First-principles data

Within r2SCAN meta-GGA, Ti2MoWGe4Si4 [C222] is found to have a calculated density of 7.390 g/cm3, an average nearest-neighbour interatomic distance of 2.542 Å, a unit cell dimension a of 8.525 Å, a cell parameter along the b axis of 8.643 Å, a unit-cell parameter c of 4.747 Å and an average distance between W and its 10 nearest neighbours of 2.715 Å.
SrGa2Bi [P4/mmm, No. 123] was studied in r2SCAN meta-GGA, where its calculated density equals 6.856 g/cm3, its average nearest-neighbour interatomic distance equals 3.342 Å, its unit cell dimension a equals 4.728 Å, its unit-cell parameter c equals 4.724 Å and its mean distance between the gallium site and the 12 closest atoms equals 3.342 Å.
Within r2SCAN meta-GGA, Cd4Se2STe [Cmmm, No. 65] is found to have a calculated density of 6.764 g/cm3, an average nearest-neighbour interatomic distance of 2.819 Å, a unit cell dimension a of 8.121 Å, a cell parameter along the b axis of 11.47 Å, a unit-cell parameter c of 4.043 Å and a mean distance between the cadmium site and the 6 closest atoms of 2.868 Å.
Ga4PAsSb2 [I-4, No. 82] was studied in r2SCAN meta-GGA, where its calculated density equals 5.244 g/cm3, its average nearest-neighbour interatomic distance equals 2.460 Å, its unit cell dimension a equals 5.849 Å, its unit-cell parameter c equals 11.63 Å and its mean distance between the gallium site and the 4 closest atoms equals 2.532 Å.
Zr2Ir3Al2 [R-3m] was studied in r2SCAN meta-GGA, where its calculated density equals 11.06 g/cm3, its average nearest-neighbour interatomic distance equals 2.564 Å, its unit cell dimension a equals 4.538 Å, its unit-cell parameter c equals 20.54 Å and its mean distance between the aluminum site and the 11 closest atoms equals 2.888 Å.
CsKSe [R-3m, No. 166] was studied in r2SCAN meta-GGA, where its calculated density equals 3.160 g/cm3, its average nearest-neighbour interatomic distance equals 3.365 Å, its unit cell dimension a equals 5.659 Å, its unit-cell parameter c equals 28.54 Å and its mean distance between the potassium site and the 3 closest atoms equals 3.383 Å.
CaTlSbI4Br2 [C2, No. 5] was studied in r2SCAN meta-GGA, where its calculated density equals 4.467 g/cm3, its average nearest-neighbour interatomic distance equals 2.987 Å, its unit cell dimension a equals 7.696 Å, its cell parameter along the b axis equals 13.33 Å, its unit-cell parameter c equals 7.490 Å and its conventional-cell β equals 91.22 °.
Within DFT (PBEsol), CeFeCoP2 [I-4m2] (remark: doubtful) is found to have a calculated density of 7.396 g/cm3, an average distance between Fe and its 4 nearest neighbours of 2.188 Å and an average distance between Co and its 4 nearest neighbours of 2.188 Å.
potassium yttrium tetrafluoride [P4/mmm, No. 123] was studied in r2SCAN meta-GGA, where its calculated density equals 3.731 g/cm3, its average nearest-neighbour interatomic distance equals 2.354 Å, its unit cell dimension a equals 3.837 Å, its unit-cell parameter c equals 6.165 Å and its mean distance between the potassium site and the 8 closest atoms equals 2.647 Å. In the lab, KYF4 (phase not stated) shows a density of 3.6 g/cm³.
Within r2SCAN meta-GGA, In5AlAs3Bi3 [P3m1] is found to have a calculated density of 6.227 g/cm3, an average nearest-neighbour interatomic distance of 2.674 Å, a unit cell dimension a of 4.499 Å, a unit-cell parameter c of 22.10 Å and a mean distance between the bismuth site and the 4 closest atoms of 2.839 Å.
Cs2HgBr3Cl [Cm] was studied in r2SCAN meta-GGA, where its calculated density equals 4.518 g/cm3, its average nearest-neighbour interatomic distance equals 2.972 Å, its unit cell dimension a equals 16.30 Å, its cell parameter along the b axis equals 4.724 Å, its conventional-cell β equals 120.0 ° and its mean distance between the cesium site and the 7 closest atoms equals 3.659 Å.
Within DFT (PBEsol), hcp elemental barium [P63/mmc, No. 194] (started as Cmcm) is found to have a calculated density of 3.953 g/cm3, an average nearest-neighbour interatomic distance of 4.336 Å, a unit cell dimension a of 4.338 Å, a unit-cell parameter c of 7.078 Å and a minimum distance from Ba to any other atom of 4.336 Å. Experiment gives Ba (Im-3m) a density of 3.66 g/cm³.
RuWN [Imma, No. 74] was studied in r2SCAN meta-GGA, where its calculated density equals 14.15 g/cm3, its average nearest-neighbour interatomic distance equals 2.073 Å, its unit cell dimension a equals 4.114 Å, its cell parameter along the b axis equals 4.236 Å, its unit-cell parameter c equals 8.055 Å and its mean distance between the ruthenium site and the 3 closest atoms equals 2.113 Å.
Li3Sb [Fm-3m] (+1% biaxial strain in the (001) plane) was studied in r2SCAN meta-GGA, where its calculated density equals 3.363 g/cm3, its average nearest-neighbour interatomic distance equals 2.839 Å, its d_min(Sb–first shell) equals 2.839 Å, its largest Sb–ligand distance in the first coordination shell equals 2.839 Å and its ε_⊥ (normal to the (001) plane) equals -0.928 %. Measurements on unstrained Li3Sb (β, BiF3 type, Fm-3m) find a density of 3.34 g/cm³ (X-ray density).
Sc2Ti4O11 [C2/m] was studied in HSE06 hybrid DFT, where its calculated density equals 3.817 g/cm3, its average nearest-neighbour interatomic distance equals 1.865 Å, its unit cell dimension a equals 14.96 Å, its cell parameter along the b axis equals 3.548 Å, its unit-cell parameter c equals 9.684 Å and its conventional-cell β equals 129.3 °.
Within r²SCAN+rVV10, 1T-titanium(IV) selenide [P-3m1, No. 164] is found to have a calculated density of 5.173 g/cm3, an average nearest-neighbour interatomic distance of 2.549 Å, a unit cell dimension a of 3.542 Å, a unit-cell parameter c of 6.079 Å and a mean distance between the titanium site and the 6 closest atoms of 2.549 Å. Experimentally, it has a density of 5.26 g/cm³ (hexagonal) and a = 3.54, c = 5.99 Å (CdI2 type (C6)).
Within r2SCAN meta-GGA, CaPd2AgZn2 [P-3m1, No. 164] is found to have a calculated density of 7.461 g/cm3, an average nearest-neighbour interatomic distance of 2.682 Å, a unit cell dimension a of 4.369 Å, a unit-cell parameter c of 6.617 Å and a mean distance between the palladium site and the 10 closest atoms of 2.835 Å.
Within r2SCAN meta-GGA, Cu3Pd [R-3m, No. 166] is found to have a calculated density of 9.820 g/cm3, an average nearest-neighbour interatomic distance of 2.521 Å, a unit cell dimension a of 8.208 Å, a unit-cell parameter c of 2.583 Å and a mean distance between the palladium site and the 8 closest atoms of 2.536 Å.
ZrPtS2Se2 [Pm, No. 6] was studied in r²SCAN+D3(BJ), where its calculated density equals 6.421 g/cm3, its average nearest-neighbour interatomic distance equals 2.482 Å, its average distance between Pt and its 6 nearest neighbours equals 2.490 Å and its average distance between Zr and its 6 nearest neighbours equals 2.618 Å.
Within r2SCAN meta-GGA, disilver selenide [Cmcm, No. 63] is found to have a calculated density of 8.478 g/cm3, an average nearest-neighbour interatomic distance of 2.848 Å, a unit cell dimension a of 3.980 Å, a cell parameter along the b axis of 13.65 Å, a unit-cell parameter c of 4.252 Å and a minimum distance from Ag to any other atom of 2.798 Å. In the lab, Ag2Se (orthorhombic, P212121) shows a density of 8.2 g/cm³.
WRh [Pmma] was studied in DFT (PBEsol), where its calculated density equals 16.46 g/cm3, its average nearest-neighbour interatomic distance equals 2.697 Å, its unit cell dimension a equals 4.412 Å, its cell parameter along the b axis equals 2.735 Å, its unit-cell parameter c equals 4.793 Å and its mean distance between the tungsten site and the 12 closest atoms equals 2.735 Å.
Within r2SCAN meta-GGA, La2TaNbSe8 [C2] is found to have a calculated density of 6.087 g/cm3, an average nearest-neighbour interatomic distance of 2.591 Å, a unit cell dimension a of 8.463 Å, a cell parameter along the b axis of 14.46 Å, a unit-cell parameter c of 6.503 Å and a conventional-cell β of 125.8 °.
AgAu2TeSe3Br [Cm, No. 8] was studied in r2SCAN meta-GGA, where its calculated density equals 7.006 g/cm3, its average nearest-neighbour interatomic distance equals 2.533 Å, its unit cell dimension a equals 9.571 Å, its cell parameter along the b axis equals 8.295 Å, its unit-cell parameter c equals 5.697 Å and its conventional-cell β equals 97.39 °.
Sc3PdC [I4/mcm, No. 140] was studied in r2SCAN meta-GGA, where its calculated density equals 4.790 g/cm3, its average nearest-neighbour interatomic distance equals 2.366 Å, its unit cell dimension a equals 6.268 Å, its unit-cell parameter c equals 8.942 Å and its mean distance between the carbon site and the 6 closest atoms equals 2.260 Å.